{"compound": "Si0.5Ge0.5(100)-(2×1):H, one H per dimer atom, with an Cl areal density of 4.9 nm⁻² replacing H", "system": "recoil ejection of Cl from the surface, momentum imparted along the outward normal to the topmost atom, Cl, held to the surface by 1 Cl-Ge bond, 1.22 nm² surface cell at 0 K", "method": "RPBE on r2SCAN geometries", "remark": "not checked against measurements", "energy required to fully detach neutral Cl without re-optimisation of any atomic positions [eV]": 3.30}
{"compound": "Re", "space_group": "P63/mmc", "system": "Ga migration by the vacancy mechanism, on Re's site, paired with a vacancy of Re", "method": "PBEsol on r2SCAN geometries", "remark": "not checked against measurements", "Em (3D) [eV]": 1.84, "highest transition-state energy among the impurity hops, referenced to the ground-state impurity–vacancy complex [eV]": 1.05, "Eb(solute–vacancy), with Eb > 0 for attraction [eV]": 0.31}
{"compound": "a single Ru adatom on Au(111) under 3% of biaxial tension", "method": "r2SCAN+rVV10", "remark": "this method missed its lab check on metal adatoms; one such structure, met by chance", "adsorption energy from the free atom, once it has entered or rearranged the surface [eV]": -4.306}
{"compound": "interstitial O in non-crystalline Ga-Zn oxide of metal ratio Ga:Zn = 1:2", "system": "charge -2, as an oxide ion, with O bonded to Zn at 1.94 Å, Zn at 2.04 Å, Zn at 2.07 Å, Zn at 2.08 Å", "method": "r²SCAN", "remark": "a learned potential made the glass; a lower form exists", "highest harmonic wavenumber of the defect with the host atoms frozen [cm⁻¹]": 511, "Bader partial charge on that oxygen [e]": -1.30}
{"compound": "beta-Ga2O3", "space_group": "C2/m", "system": "N-Ge pair (NO–GeGa), charge 0, at a 4-fold site of Ga and a 4-fold site of O, Cs symmetry, local vibrational mode: the only one, mainly a stretch of Ge-N", "method": "r²SCAN", "remark": "its lab check passed, but had no case like this", "ν_harm [cm⁻¹]": 870, "harmonic LVM frequency (defect nitrogen as ¹⁵N instead of ¹⁴N) [cm⁻¹]": 848}
{"compound": "indium zinc oxide (amorphous, 2 In per 1 Zn)", "system": "H atom (neighbours In at 1.80 Å (which has 5 O), In at 1.92 Å (5 O); nearest O at 2.56 and 2.63 Å) at interstitial H (charge -1; as H on metal; nearest metals In at 1.8 Å, In at 1.9 Å, Zn at 2.9 Å, In at 3.0 Å and In at 3.2 Å)", "method": "r²SCAN", "remark": "such values missed their lab check, which had only other elements; a learned potential made the glass; usually not the lowest form at this charge", "²H quadrupole coupling constant C_Q [MHz]": 0.072, "EFG tensor asymmetry": 0.11}
{"compound": "wurtzite AlN", "space_group": "P63mc", "system": "H-Ti pair (H_i–Ti_Al), spin-polarized, total moment 1 μB at charge state +1 and 0 μB at charge state 0, not the lowest-energy structure but a metastable one at charge state +1", "method": "HSE06", "remark": "one charge is never the lowest (negative U); such values missed their lab check", "emission FWHM at 0 K for electron capture in charge state +1 [eV]": 0.76}
{"compound": "amorphous La2Si2O7 network", "system": "reaction Si-O + H2 → Si-H + H-O of one molecule with one Si-O bond, at a 1.61 Å scissile bond chosen as representative, where the attacked silicon has 4 O ligands and the leaving oxygen binds 1 Si and 2 La at 95° and 139° to the bond", "method": "PBE0-D3(BJ) on r2SCAN+rVV10 geometries", "remark": "not checked against measurements; a learned potential made the glass; the search is unsure in glasses with a metal", "pre-reactive complex energy relative to the separated reactants (free molecule and empty glass) [eV]": 0.23}
{"compound": "vacant O site in amorphous Sn–Zn oxide (Sn:Zn = 1:2)", "system": "mean over sites, EF = E_CBM, vs. ½O2", "method": "HISS", "remark": "a learned potential made the glass; not checked against measurements; some of its traps are shallow in r2SCAN, and may ionise in a larger cell", "formation energy in charge state 0 [eV]": 3.63}
{"compound": "single In adatom at a square-microfacet (A-type) step on the Rh(111) surface", "method": "PBEsol", "step-foot site energy referenced to the terrace [eV]": -0.977}
{"compound": "Al(C2H5)Cl2 on η2-CuAl(001) with mixed Al/Cu termination (cell axes ordered b < c < a)", "method": "RPBE//rev-vdW-DF2", "remark": "the same calculation in rev-vdW-DF2 missed its lab check", "adsorption energy (negative values indicate binding) [eV]": -1.22, "ΔE_form (ref. Al(s), CH4(g), HCl(g), H2(g)) [eV]": -1.72}
{"compound": "indium gallium oxide (amorphous, 3 In per 1 Ga)", "system": "O atom (neighbours Ga at 1.91 Å (which has 4 O), Ga at 2.07 Å (5 O), In at 2.23 Å (5 O), In at 2.24 Å (7 O)), quenched structure 5, no defects, broadening of 1 eV, energy axis shifted so the ZnO peak matches experiment", "method": "r2SCAN with a full core hole", "remark": "such values missed their lab check; a learned potential made the glass", "X-ray absorption onset E_onset at the O K edge (0.25 Mb criterion) [eV]": 532.33, "centre of gravity of the oxygen K-edge X-ray absorption spectrum over 528–548 eV [eV]": 538.52, "O K-edge NEXAFS peak position (1st of 3) [eV]": 533.9, "energy of the 2nd of 3 maxima in the oxygen K-edge X-ray absorption spectrum [eV]": 536.9, "O K-edge XANES peak position (peak 3 of 3) [eV]": 540.6}
{"compound": "the product complex of the gas-phase ligand exchange Hf(CH3O)2(CH3)2 + Al(CH3)3 → Hf(CH3O)(CH3)3 + Al(CH3O)(CH3)2", "system": "singlet", "method": "PW6B95-D3(BJ)//ωB97X-D3(BJ)", "remark": "not checked against measurements", "enthalpy change from the free reactants at 298 K [kJ mol⁻¹]": -129.4}
{"compound": "amorphous mixed oxide of indium, gallium and zinc in the atomic proportions 1:1:2", "system": "O atom (bonded to 1 Ga and 2 Zn; 3.40 Å from the defect) at interstitial H (charge -1; as H on metal; nearest metals Zn at 1.6 Å, Ga at 1.8 Å, Zn at 2.9 Å, Ga at 3.0 Å and Ga at 3.3 Å)", "method": "LAK on r2SCAN geometries", "remark": "such values missed their lab check; a learned potential made the glass; usually not the lowest form at this charge; includes a lasting rearrangement of the glass", "electric quadrupole coupling constant C_Q of the O-17 nucleus [MHz]": -4.39}
{"compound": "HfO2", "space_group": "Pca21", "system": "Sr on Hf's site next to Sr on Hf's site, charge -1, spin 1/2, about C1 symmetry, nucleus: O with 1 O at 1.46 Å, 2 Hf at 2.08 to 2.56 Å and 2 Sr at 2.38 to 2.51 Å, part of the defect, 3.41 Å from the atom with the most spin", "method": "r2SCAN on HSE06 geometries", "remark": "the electron may be partly the host's own; in a test radical the isotropic part was over 25% off the all-electron value", "¹⁷O Fermi contact term [MHz]": 0.18, "¹⁷O anisotropic HFCC A_aniso (A∥ = A_iso + 2A_aniso) [MHz]": -0.15}
{"compound": "aluminum antimonide (AlSb)", "space_group": "F-43m", "system": "substitutional O on the Sb site at the Sb-core 30° Shockley partial, Burgers vector 1/6⟨112⟩, line along ⟨110⟩, glide plane (111), core structure: glide set, with its core atoms paired along the line, one defect per 17.5 Å of line", "method": "HSE06 on r2SCAN geometries", "remark": "the same calculation in r2SCAN missed its lab check in Si; includes the potential of a charged line, which depends on the cell", "binding energy to the dislocation (positive = attractive) at a Fermi level 0.14 eV above the VBM [eV]": 0.74, "binding energy to the dislocation (positive = attractive) at a Fermi level 1.01 eV above the VBM [eV]": 1.94}
{"compound": "intermediate in the aqueous oxidation of the Si-Si bond of SiH(SiH3)(OH)-SiH3 (a cluster model of silicon) by H2O2 with HCl", "system": "3 further explicit waters, etchant at 1 mol/L, its parts already together, multistep oxidation; at this point: adduct", "method": "ωB97M-V/SMD//B3LYP-D4", "Si-Si Wiberg bond order (bond to the leaving group)": 0.97, "IAO net charge q(Si) of the central atom [e]": 0.61, "IAO partial charge of the leaving silicon atom [e]": 0.39}
{"compound": "zinc-blende ZnSe", "system": "Fe-on-Zn substitution (FeZn), overall spin moment 5 μB when the defect charge is +1, 4 μB when it is 0", "method": "HISS", "remark": "such barriers missed their lab check, and real ones can be far lower", "classical barrier to hole trapping by the defect in charge state 0, from configuration-coordinate curves [eV]": 0.04, "Marcus barrier height for hole trapping at the defect with charge 0 [eV]": 0.04}
{"compound": "clean GaN(10-10) slab", "system": "C atom (bonded to 3 H and Al; one of 2 alike) of intact adsorbed AlMe2Cl, adsorbed at a surface density of 1.01 × 10¹⁴ per cm²", "method": "PBEsol ΔSCF on r2SCAN+rVV10 geometries", "remark": "not checked against measurements; at best metastable, as a reacted form is lower", "C 1s binding energy shift relative to C bonded to 3 H and Al in gas-phase AlMe2Cl [eV]": -2.10}
{"compound": "ordered Ga0.75Al0.25P", "space_group": "P-43m", "system": "interstitial Ta (Ta_i), atomically ordered alloy", "method": "DD-RSH-CAM", "closest tantalum–phosphorus distance, charge state +4 [Å]": 2.39, "closest tantalum–gallium distance, charge state +2 [Å]": 2.62, "closest tantalum–gallium distance, charge state +1 [Å]": 2.57, "closest tantalum–gallium distance, charge state 0 [Å]": 2.56, "closest tantalum–gallium distance, charge state -1 [Å]": 2.55}
{"compound": "the aqueous cleavage of the Si-O bond of Si(CH3)(OH)2-OSi(OH)3 (a cluster model of a low-k organosilicate) by H2PO4⁻", "system": "3 further explicit waters, etchant at 1 mol/L, associative path", "method": "ωB97M-V/C-PCM//B3LYP-D4", "remark": "this method missed its lab check", "Gibbs free energy barrier at 25 °C (largest rise from the reactants or any preceding minimum) [kJ mol⁻¹]": 90.6, "per-bond log10 TST rate (rate in s⁻¹) for 1 M etchant at T = 25 °C": -3.1}
{"compound": "an O dangling bond (backed by one Al) with F in place of the O near the interface of amorphous Al2O3 on monolayer WSe2", "system": "1.0 Å into the amorphous Al2O3 from interface 2", "method": "HSE06+D3(BJ)", "remark": "one site in one model; shallow levels aren't counted", "energetically favoured defect charge q throughout the energy gap of single-layer WSe2 [e]": 0.00}
{"compound": "Cu(dmap)2 adsorbed on Al-terminated θ-CuAl2(001) precovered with 2.7 C2H5 per nm²", "system": "1.83 nm² cell, dmap: 1-dimethylamino-2-propoxide", "method": "r2SCAN+rVV10//rev-vdW-DF2", "remark": "the same calculation in rev-vdW-DF2 missed its lab check on clean surfaces; the surface itself rearranges; an adsorbed state may be short-lived", "adsorption energy (negative values indicate binding) [eV]": -5.12}
{"compound": "molybdenum phosphide (MoP)", "space_group": "P-6m2", "system": "Re-on-Mo substitution (ReMo)", "method": "r²SCAN", "remark": "not checked against measurements", "defect formation energy of dissolved Re, chemical potentials fixed by bulk Re and bulk Mo [eV]": 0.82}
{"compound": "amorphous mixed oxide of indium, gallium and zinc in the atomic proportions 5:1:6", "system": "In atom (bonded to 5 O at 2.06 to 2.21 Å), quenched structure 5, no defects", "method": "LAK on r2SCAN geometries", "remark": "such values missed their lab check, which had only other elements; a learned potential made the glass", "¹¹⁵In NMR quadrupolar coupling parameter C_Q [MHz]": -137}
{"compound": "Cl2 adsorbed on low-cristobalite SiO2(101) with a surface F density of 4.9 nm⁻²", "system": "molecular adsorption, coverage 0.61 nm⁻²", "method": "rev-vdW-DF2//r2SCAN+rVV10", "remark": "not checked against measurements", "E_ads (negative for stable adsorption) [eV]": -0.22}
{"compound": "amorphous In-Ga oxide (In:Ga = 1:5)", "system": "Ga atom (bonded to 4 O; 2.39 Å from the defect) at an O vacancy with one H 4.1 Å away (charge +1; as H on metal; the missing O was bonded to 3 Ga; the metals nearest to the vacant site are Ga at 2.2 Å, Ga at 2.6 Å, Ga at 2.9 Å, Ga at 3.1 Å and Ga at 3.1 Å)", "method": "r²SCAN", "remark": "not checked against measurements; a learned potential made the glass; without the cell's charged background, about 0.2 eV higher per unit of positive charge; with the core hole its sign may differ", "initial-state Ga 1s core-level binding energy shift relative to the Ga average in the defect-free film [eV]": -0.19, "ΔEB(Ga 1s, initial state) with respect to the same site in the defect-free cell [eV]": -0.27}
{"compound": "4H-SiC", "system": "Sc-Cl pair (ScSi–ClC), 4H polytype, charge +1, spin 1/2, on the quasi-cubic site of C and the quasi-cubic site of Si, about Cs symmetry, nucleus: Si with 3 C at 1.83 to 1.84 Å, 1 Cl at 2.53 Å and 2 Si at 2.60 to 2.61 Å, with the most spin", "method": "DD-PBE0 on HSE06 geometries", "atomic spin population (Voronoi partitioning) [electrons]": 0.341}
{"compound": "Zn2SnO4 (P4122) with W on 25% of the Sn sites (3.1×10²¹ cm⁻³)", "system": "periodic array of neutral dopants, at the undoped r2SCAN lattice, no spin-orbit coupling", "method": "LAK on r2SCAN geometries", "remark": "not checked against measurements; dopant states pin the Fermi level, so the carrier count is an estimate", "W share of the CB edge [%]": 16, "conduction band edge spin splitting (minority minus majority) [eV]": -0.014}
{"compound": "O dangling bond (backed by two Al) with F in place of the O near the interface of amorphous Al2O3 on monolayer MoS2", "system": "distance from interface 1 into the amorphous Al2O3: 1.7 Å", "method": "HSE06+D3(BJ)", "remark": "one site in one model; not checked against measurements", "passivation reaction energy (negative if exothermic) exchanging atoms with F2 molecules and O2 molecules (Fermi level at mid-gap of monolayer MoS2) [eV]": -2.71}
{"compound": "Al substituting for Zr at the 180° domain wall on (100) in ferroelectric orthorhombic (Pca2_1) ZrO2", "system": "unflipped tetragonal distortion, zero polar-layer shift across the wall, q = -1, defect at x = 0, y = 0, z = 0 of the nonpolar parent cell, areal density 1/(51 Å²) on the wall", "method": "r2SCAN+rVV10", "remark": "not checked against measurements; uncorrected for its images' field, which can attract the wall", "absolute energy difference between the two domains [eV]": 0.011}
{"compound": "amorphous In-Ga-Zn oxide (In:Ga:Zn = 1:4:1)", "system": "O atom (neighbours Ga at 1.85 Å (which has 4 O), Zn at 2.01 Å (4 O), In at 2.13 Å (6 O), Zn at 2.28 Å (4 O)), defect-free, quenched sample 1, 1 eV broadening, energy scale calibrated to ZnO's measured peak", "method": "r2SCAN with half a core hole", "remark": "not checked against measurements; a learned potential made the glass", "absolute height of the 1st of 4 peaks in the oxygen K-edge absorption spectrum [Mb]": 1.10, "σ_abs at O K-edge peak 2 of 4 [Mb]": 1.22, "O K-edge absorption cross section at the 3rd of 4 peaks [Mb]": 0.67, "σ_peak (O K-edge, peak 4 of 4) [Mb]": 0.55}